DFT results

With HSE06, we obtain for triclinic Fe<sub>2</sub>HBr<sub>6</sub> (space group P-1, #2) a computed band gap of 2.09 eV.

Calculations on orthorhombic UCs<sub>2</sub>F<sub>6</sub> (space group Immm, #71) with r²SCAN+U yield a computed band gap of 1.98 eV.